Simulation summary

With r²SCAN+U+rVV10, we obtain for trigonal AgBr6MnTl (space group P312) a resistivity times mean free path along worst axis of 311 ×10⁻¹⁶ Ω m². With DFT-r2SCAN, we obtain for trigonal Mg3Pd4Y2 (space group P-3m1) a resistivity times mean free path along worst axis of 14.7 ×10⁻¹⁶ Ω m². Calculations on tetragonal LaNiP2Ru (space group I-4m2) with DFT-r2SCAN yield a resistivity times mean free path along worst axis of 20.1 ×10⁻¹⁶ Ω m² and a spin polarisation of current of -5 %. Calculations on tetragonal AlIr2Sc (space group P4/mmm) with DFT-r2SCAN yield a resistivity times mean free path along worst axis of 160 ×10⁻¹⁶ Ω m². Calculations on monoclinic Ag2Pt3Se8 (space group C2/m) with DFT-r2SCAN yield a resistivity times mean free path along worst axis of 107 ×10⁻¹⁶ Ω m². With DFT-r2SCAN, we obtain for rhombohedral La2Rh3Si (space group R-3m) a resistivity times mean free path along worst axis of 16.7 ×10⁻¹⁶ Ω m². With DFT-r2SCAN, we obtain for Zr2AuP (space group R-3m) a resistivity times mean free path along worst axis of 24.5 ×10⁻¹⁶ Ω m². Calculations on tetragonal Co4Ge4La (space group I4/m) with DFT-r2SCAN yield a resistivity times mean free path along worst axis of 29.8 ×10⁻¹⁶ Ω m². With DFT-r2SCAN, we obtain for orthorhombic Ba3Ga9Ni2 (space group Immm) a resistivity times mean free path along worst axis of 34.7 ×10⁻¹⁶ Ω m². With DFT-r2SCAN, we obtain for orthorhombic Ga4La2Rh5 (space group Fmmm) a resistivity times mean free path along worst axis of 48.5 ×10⁻¹⁶ Ω m². Calculations on La6Ni2Pd (space group Immm) with DFT-r2SCAN yield a resistivity times mean free path along worst axis of 53.9 ×10⁻¹⁶ Ω m². With DFT-r2SCAN, we obtain for orthorhombic Pd3RhZn4 (space group Pmmm) a resistivity times mean free path along worst axis of 19.1 ×10⁻¹⁶ Ω m².